Calculated properties

r²SCAN gives ScHfGe4 (Amm2, #38) a cell volume per atom of 18.0 Å3/atom.

r²SCAN predicts that VPdPt (Cmcm) has a mass per unit volume of 13.53 g cm⁻³, an E_compound − E_competing phases of -15 meV/atom, a cohesive energy per atom of 5.32 eV per atom and a DOS(E_F) of 0.49 per eV per atom.

r2SCAN0 gives CaGeF6 (Fm-3m, #225) a calculated E_g^dir of 10.37 eV, a mass per unit volume of 2.90 g cm⁻³ and an E_compound − E_competing phases of -39 meV/atom.

r²SCAN predicts that GeReF8 (P4/mmm, #123) has a mass per unit volume of 5.59 g cm⁻³, an E_compound − E_competing phases of 68 meV/atom and a cohesive energy per atom of 4.15 eV per atom.

r2SCAN with spin-orbit coupling, self-consistent predicts that CsMnReCl7 (P3m1, #156) has a magnetic anisotropy constant K (r²SCAN, self-consistent) of 4.15 MJ/m³ and a self-consistent r2SCAN magnetic anisotropy energy per magnetic atom of 3.649 meV.

LDA predicts that cubic CaZrF6 (Fm-3m) (compare: mixture) has a LDA equilibrium volume of 18.49 Å3/atom and an E_f (LDA) of -4.028 eV per atom.

HSE gives Li3Cu2Ga5Se10 (C222, #21) a calculated VBM–CBM gap of 2.18 eV.

GGA-PBE predicts that RbLiBeCl4 (Ama2) has a total magnetic moment per atom of 0.00 μB/atom.

r²SCAN gives V2MoO8 (C2, #5) a mass per unit volume of 3.11 g cm⁻³, an E_compound − E_competing phases of 45 meV/atom and a cohesive energy per atom of 5.71 eV per atom.

the RPA on formation and cohesion (on PBEsol's orbitals) gives Li3Ga2H8(BH4) (P1, #1) a ΔE_f^RPA of -0.18 eV per atom and a cohesive energy in the random-phase approximation of 2.59 eV per atom.

r²SCAN gives SmGaGe (I41md, #109) (remark: 4f moments left out) a total magnetic moment per atom of 0.00 μB/atom.

r2SCAN+U predicts that Li4Fe5(PO4)6 (P-1) (remark: the magnetic order is undecided) has a ferromagnetic stabilization energy relative to the lowest competing magnetic order of -12.7 meV per magnetic atom.

HSE gives Li8Bi2O7 (Cm, #8) a calculated E_g^dir of 4.27 eV.

r2SCAN+U gives CsVO2 (Pnma, #62) a cell volume per atom of 19.4 Å3/atom.

r2SCAN+U+rVV10 predicts that TlCrF3 (P3121, #152) has a cell volume per atom of 14.9 Å3/atom.

HSE gives Na3AuTe2 (R-3c, #167) a calculated VBM–CBM gap of 2.73 eV.

HSE gives alpha-B2O3 a total magnetic moment per atom of 0.00 μB/atom.

r²SCAN gives Sc2Fe3Os (P63/mmc, #194) an enthalpy of formation of -0.26 eV per atom.

r²SCAN gives CsPb2BiO6 (C2/m, #12) a total magnetic moment per atom of 0.00 μB/atom.

r²SCAN gives KSn2As2 (P63/mmc) an enthalpy of formation of -0.30 eV per atom.

r²SCAN gives Ni3Sb2S2 (C2/m, #12) a mass per unit volume of 6.61 g cm⁻³, a cohesive energy per atom of 3.90 eV per atom and a DOS(E_F) of 0.288 per eV per atom.

r2SCAN+rVV10 predicts that TlScSe2 (P63/mmc, #194) has a mass per unit volume of 6.61 g cm⁻³, an E_compound − E_competing phases of -46 meV/atom and a cohesive energy per atom of 4.45 eV per atom.

r²SCAN predicts that VPdP8 (P-31c) has a G-modulus of 86 GPa and a modulus of elasticity in tension of 202 GPa.

r2SCAN+U gives Y2VO4(PO4) (I-4m2, #119) a total magnetic moment per atom of 0.00 μB/atom.